[r2SCAN+rVV10] ScBN₂ (P6̄m2): density of electronic states g(E) within roughly 0.2 eV on either side of the Fermi level = 0.318 states/eV per atom, average v_F = 1.914 10⁵ m/s
[DFT-LDA] LiLaIn6 (P4/mmm), +3% uniaxial strain along [110]: density of electronic states g(E) within roughly 0.2 eV on either side of the Fermi level = 0.486 states/eV per atom